DFT results

crystal	symmetry	case	functional	result
Sc3AuO	Imma	(010) surface	r2SCAN	surface energy 1.61 J m-2
CdAlAsSe	R3m	-	phonons at Γ and the response to a field (r²SCAN+rVV10)	εs (AMSET input) 10.2; effective polar optical phonon energy 30 meV